Calculated properties

According to r2SCAN+rVV10, the reaction SiCl4(g) → SiCl3* + Cl* (dissociative adsorption) at two neighbouring atoms of a step's edge (bare Si and bare Si) on otherwise H-covered Si(001)-2×1 with unrebonded SB steps (4.73 nm² cell) (remark: not checked against measurements) has an adsorption energy before reaction (negative if bound) of -0.37 eV and a reaction energy (from the separated reactants to the product) of -2.15 eV.